DFT results

1. ZnSnMg2O4 in Cmmm, no. 65: r2SCAN+rVV10 (remark: doubtful: it includes the strain energy of another functional's geometry) energy of mixing from Mg3ZnO4 and Sn3ZnO4 in the Cmmm structure 186.2 meV/atom